In₂Ca₅Sb₆ [Pbam, orthorhombic] was studied in the study of doping limits (r2SCAN+rVV10, against HSE06's band edges), where its n-type doping limit below the conduction-band bottom equals -0.32 eV and its p-type doping limit above the valence-band top equals -0.57 eV.
C₁₂N₂F₁₀ [C2/c, monoclinic] was studied in the study of doping limits (r2SCAN+rVV10, against HSE06's band edges), where its n-type doping limit below the conduction-band bottom equals 0.17 eV and its p-type doping limit above the valence-band top equals 0.49 eV.
Within the study of doping limits (r2SCAN, against HSE06's band edges), hafnium oxysulfide (HfOS) [P2₁3, cubic] is found to have a n-type doping limit below the conduction-band bottom of 0.01 eV and a p-type doping limit above the valence-band top of 0.56 eV.
In₅KS₈ [C2/m, monoclinic] was studied in the study of doping limits (r2SCAN+rVV10, against HSE06's band edges), where its n-type doping limit below the conduction-band bottom equals 0.20 eV and its p-type doping limit above the valence-band top equals 0.63 eV.
BaC2O2N2 [R-3c] was studied in the study of doping limits (r2SCAN+rVV10, against HSE06's band edges), where its n-type doping limit below the conduction-band bottom equals 1.36 eV.
Within the study of doping limits (r2SCAN+rVV10, against HSE06's band edges), pirquitasite (AZTS) [I4̄, tetragonal] is found to have a n-type doping limit below the conduction-band bottom of 0.27 eV and a p-type doping limit above the valence-band top of 0.20 eV.
Within the study of doping limits (r2SCAN, against HSE06's band edges), B₂AsP [I4̄2d, tetragonal] is found to have a n-type doping limit below the conduction-band bottom of -0.34 eV, a p-type doping limit above the valence-band top of -0.95 eV and a lower doping limit of -0.95 eV.
dibismuth triselenide (Bi₂Se₃) [R3̄m, rhombohedral] was studied in the study of doping limits (r2SCAN+rVV10, against HSE06's band edges), where its n-type doping limit below the conduction-band bottom equals -0.312 eV and its p-type doping limit above the valence-band top equals -0.11 eV.
Within the study of doping limits (r2SCAN, against HSE06's band edges), Zn2Si2AsP3 [C2] is found to have a n-type doping limit below the conduction-band bottom of 0.13 eV and a p-type doping limit above the valence-band top of -0.09 eV.
Mg3In2S6 [R3] was studied in the study of doping limits (r2SCAN+rVV10, against HSE06's band edges), where its n-type doping limit below the conduction-band bottom equals 0.26 eV.
Ca₄Sb₂Te [I4̄2d, tetragonal] was studied in the study of doping limits (r2SCAN+rVV10, against HSE06's band edges), where its n-type doping limit below the conduction-band bottom equals 0.93 eV, its p-type doping limit above the valence-band top equals -0.05 eV and its lower doping limit equals -0.05 eV.
Within the study of doping limits (r2SCAN+rVV10, against HSE06's band edges), carbonyl azide (CON₆) [Pnma, orthorhombic] is found to have a n-type doping limit below the conduction-band bottom of 2.70 eV.